1. tetragonal AuCuI2 (P-4m2, No. 115): HSE (remark: doubtful: it includes the strain energy of another functional's geometry) CuI–AuI mixing energy (F-43m endmembers as reference) 5.574 meV/atom